| Crystal | Symmetry | System | Theory | Remark | Result |
|---|---|---|---|---|---|
| RuH₂(PF₃)₄ on NH/Ru(0001) at a precoverage of 5.7 NH/nm² | - | lateral cell area: 1.59 nm² | optB88-vdW//rev-vdW-DF2 | the same calculation in rev-vdW-DF2 missed its lab check on clean surfaces; an adsorbed state may be short-lived; only a state on top of the layer, and a chemisorbed one may have been missed; it may split as it lands | E_ads (negative if bound) -0.90 eV |
| gallium zinc oxide (amorphous, 1 Ga per 1 Zn) | - | O atom (bonded to 2 Ga and 1 Zn; 2.89 Å from the defect) at interstitial H (charge +1; as a hydroxyl; nearest metals Ga at 2.4 Å, Ga at 2.5 Å, Ga at 2.6 Å, Zn at 2.9 Å and Zn at 3.1 Å) | DFT-r2SCAN | not checked against measurements; a learned potential made the glass; includes a lasting rearrangement of the glass; without the cell's charged background, about 0.2 eV higher per unit of positive charge; with the core hole its sign may differ | initial-state O 1s core-level shift (CLS) from the mean O binding energy in the defect-free film 0.21 eV; initial-state O 1s core-level binding energy shift relative to the same atom in the defect-free structure -0.21 eV |
| ordered Hf₀.₅Zr₀.₅O₂ | Pc | tungsten–aluminum complex (W_Hf–Al_Hf), polar orthorhombic phase, Hf and Zr in alternate (001) planes, charge -2, spin 3/2, about C1 symmetry, nucleus: O with 2 Zr at 2.01 to 2.14 Å and 1 W at 2.07 Å, 2.07 Å from the atom with the most spin | r2SCAN on HSE06 geometries | the sign means little, as η is near 1 | electric quadrupole interaction constant eQV_zz/h of O-17 -2.07 MHz |
| NiSi | Pnma | randomly placed Ti atoms on Ni sites, 12.0 per 100 lattice sites, or 24% of the Ni sites | r2SCAN on PBEsol geometries | the lattice partly rebuilt itself on relaxing; a cell changed shape, which a film might not allow | N(E_F) 0.42 states/(eV atom) |